{"compound": "GeSb2Te4 (GST-124)", "space_group": "#160", "system": "sodium replacing antimony (site 2 of 2), 1-in-8 replacement", "method": "MGGAC", "calculated widest gap near the Fermi level [eV]": 0.484, "calculated gap between filled and empty levels [eV]": 0.000}